Simulation summary

Task: estimate the PBEsol result for Ti5Ru (Cmmm, No. 65) (+2% [100] uniaxial strain).
Answer: volume per atom 15.9 Å3/atom

Q: What does r2SCAN+D3(BJ) give for ordered In0.375Ga0.625Sb (P3m1, No. 156)?
A: The volume per atom is 30.7 Å3/atom.

Task: estimate the PBEsol result for Pb2CdSnSe4 (R3m, No. 160).
Answer: volume per atom 26.3 Å3/atom

Q: What does r2SCAN-L give for Ta3ZrN4 (P-6m2)?
A: The volume per atom is 11.2 Å3/atom.